Q: What does r²SCAN+U+rVV10 give for monoclinic CsTiSnBr6 in C2, No. 5?
A: The electron mass (at 2° from a) is 4.5 m_e and the electron mass (at 2° from the normal to the ab plane) is 18 m_e.

Q: What does DFT-r2SCAN give for tetragonal MnNi12Sb3 in P4/mmm, No. 123?
A: The plasma frequency is 2.71 eV, the rms Fermi velocity is 2.34 ×10⁵ m/s, the resistivity times mean free path is 18.2 ×10⁻¹⁶ Ω m², the lowest plasma frequency is 2.20 eV, the highest plasma frequency is 2.93 eV and the resistivity times mean free path along best axis is 15.4 ×10⁻¹⁶ Ω m².